Simulation summary

Crystal, Symmetry, Method, Remark, Formation energy [eV per atom]
ZrCuGe, Pnma, r2SCAN, -, -0.6
CaYSe2, P4/mmm, HSE06, -, -2.1
Ba₄Ru₄As₃PF₄, I4mm, PBEsol, -, -1.9
ZrTa5Ir2, P-4m2, PET-OMat-S (machine-learned potential), -, -0.5
HfCoGe, P6̄2m, r2SCAN, -, -0.6
Pd₆InSn, P6̄m2, MACE-MPA-0 (machine-learned potential), -, -0.5
Cu7Zn2Ga2, Imm2, r²SCAN+rVV10, -, 0.0
Ta5Pd, P4/mmm, HSE06, doubtful: it includes the strain energy of another functional's geometry, -0.1
LaV₆Sn₆, P6/mmm, r2SCAN, -, -0.2
TlKS, Pnma, SCAN, -, -0.9
BaLa3, P4/mmm, HSE06, doubtful: it includes the strain energy of another functional's geometry, 0.1
Ta₄W₅, I4/mmm, r2SCAN, -, -0.1